DFT results

Calculations on a (100) film of Al₃N₂As (approximately 10 Å thick, indexed in the ordered unit cell, with Sb on the outermost As sites) with DFT-PBE yield a calculated smallest valence-to-conduction band gap at the same k-point of 1.401 eV.

With PBE0@PBE, we obtain for 3C-SiC (F4̄3m) a calculated smallest valence-to-conduction band gap at the same k-point of 6.393 eV. Experimentally, it has a smallest direct gap of 6.0 eV (cubic, 300 K).

With HSE06@PBE, we obtain for the (0 1 0) facet of GaIn₃P₂As₂ (Cm) (8.3-Å-thick slab) a calculated smallest valence-to-conduction band gap at the same k-point of 1.782 eV.

Calculations on the (112̄0) facet of YKS₂ (R3̄m) (4.1-Å-thick slab) with SCAN yield a calculated smallest valence-to-conduction band gap at the same k-point of 3.526 eV.